Formula  Space group  Case  Theory  Remark  Result
triclinic Al1 Ga1 Os2 Ru1 Si3  #2  -  DFT-HSE06  -  calculated least direct gap 0.85 eV
RuOs<sub>2</sub>B<sub>6</sub>  Pmmn  (130) surface  DFT-r2SCAN  -  surface energy 2.14 J/m²
Be<sub>2</sub>SnAs<sub>6</sub>  C2/m  -  DFT-r2SCAN  -  energy of formation -0.14 eV per atom
LaAlN<sub>2</sub>  C2/c  -  DFT-HSE06  -  volume 14.5 Å³ per atom
ZnSi<sub>7</sub>P<sub>2</sub>  I-4m2  -  DFT-HSE06  -  calculated least direct gap 0.83 eV; density 2.72 g/cm³; energy above competing phases 37 meV/atom
LiBO<sub>2</sub>  Pbcm  gap: HSE06, wavelength: 589, thickness: 500  r²SCAN with independent particles and HSE06's gap, at 589 nm  -  refractive index at 589 nm, if that lies below the direct gap 1.60; birefringence at 589 nm, if that lies below the direct gap 0.099
BiScTe<sub>3</sub>  R3m  -  r²SCAN+rVV10  -  density 6.53 g/cm³; energy above competing phases 24 meV/atom; cohesive energy 3.66 eV/atom
Tb<sub>2</sub>MgNi<sub>6</sub>Al<sub>7</sub>Si<sub>2</sub>  Cmmm  -  DFT-PBEsol  4f moments left out  net moment 0.00 μB per atom
La<sub>6</sub>YCd  Fm-3m  -  isotropic Eliashberg theory in PBEsol  -  superconducting temperature by isotropic Eliashberg theory 5.5 K
wurtzite-derived ZnTiN<sub>2</sub>  -  -  DFT-r2SCAN  -  static permittivity 14.8
AgMg<sub>2</sub>AlSe<sub>4</sub>  I-42m  (102) surface  r²SCAN+rVV10  -  surface energy 0.62 J/m²
ZnHf<sub>2</sub>Zr<sub>3</sub>Ta<sub>2</sub>O<sub>16</sub>  P-1  -  DFT-r2SCAN  -  volume 10.9 Å³ per atom
ZnGa<sub>2</sub>GeN<sub>4</sub>  I-4  -  DFT-r2SCAN  -  energy of formation -0.46 eV per atom
CuAlGe2P4  I-4  -  r²SCAN+rVV10  -  shear modulus 58 GPa; Young's modulus 144 GPa
Mo<sub>2</sub>O<sub>3</sub>  R-3c  -  r²SCAN+U  -  calculated band gap 3.40 eV
Be<sub>3</sub>P<sub>2</sub>  P2<sub>1</sub>3  carriers: electrons  full matrix elements in PBEsol, on HSE06's bands  -  electron mobility from full matrix elements 21 cm²/(V s)